| crystal | case | method | remark | molecular adsorption energy (negative if bound) [eV] |
|---|---|---|---|---|
| bare W(110) | (cyclopentadienyl)tris(dimethylamido)hafnium adsorbed on a full inhibitor layer of butanethiol (bound by BuSH → C4H9S* + ½ H2; 6.1 per nm²), 1.48 nm² cell | optB88-vdW//r2SCAN+rVV10 | not checked against measurements | -0.73 |